Computed values

HSE06 predicts that WMo [R3] has a DOS near EF (about ±0.4 eV) of 0.348 states/eV per atom.
r²SCAN predicts that a Ba-on-Sr substitution (site 2 of 2) in Sr₃TaAl₂O₉ [#164] (on 1 of 9 sublattice sites) has a DOS near EF (about ±0.4 eV) of 0.358 states/eV per atom.
r²SCAN+D3(BJ) predicts that a neutral Se vacancy (site 4 of 4) in Pt5Se8Te2 [P-3m1] (45-atom cell) has a DOS near EF (about ±0.4 eV) of 0.308 states/eV per atom.
PBEsol predicts that TiZr₂N [#12] has a DOS near EF (about ±0.4 eV) of 0.743 states/eV per atom.
r²SCAN predicts that the neutral Cu vacancy (site 1 of 2) in TiCu₆Al₆ [#12] (26-atom supercell) has a DOS near EF (about ±0.4 eV) of 0.332 states/eV per atom.
PBEsol gives a Mg-on-In substitution (8-fold site) in La₉Ru₄In₅ [#139] (on 1 of 10 sublattice sites) a DOS near EF (about ±0.4 eV) of 0.837 states/eV per atom.
SCAN predicts that the neutral B vacancy in hexagonal HfB₂ (24-atom supercell) has a DOS near EF (about ±0.4 eV) of 0.230 states/eV per atom.
HSE06 predicts that an In-on-Ga substitution in RhCoZnGa [#216] (on 1 of 8 sublattice sites) has a DOS near EF (about ±0.4 eV) of 0.301 states/eV per atom.
HSE06 predicts that YRu₂Ga₂B [#123] has a DOS near EF (about ±0.4 eV) of 0.261 states/eV per atom.
HSE12s gives a neutral Al-on-Nb antisite in NbWAlC [P-3m1] (32-atom cell) a DOS near EF (about ±0.4 eV) of 0.320 states/eV per atom.
MS-B86bl gives LaRh₂Si₂ [#69] a DOS near EF (about ±0.4 eV) of 0.467 states/eV per atom.
r²SCAN gives Mg₂PdGa₃ [#194] a DOS near EF (about ±0.4 eV) of 0.244 states/eV per atom.